First-principles data

| Compound | Symmetry | System | Functional | Remark | Isotropic hyperfine parameter a for ²⁷Al [MHz] | Axial part b of the aluminum-27 hyperfine interaction (A∥ = A_iso + 2b) [MHz] |
|---|---|---|---|---|---|---|
| wurtzite AlN | P63mc | Mg on Al's site next to Sc on Al's site, charge 0, spin 1/2, about Cs symmetry, nucleus: Al with 4 N at 1.87 to 1.90 Å, 1.9 Å from the atom with the most spin | r2SCAN on HSE06 geometries | the isotropic part lacks core polarization | -21.3 | 0.55 |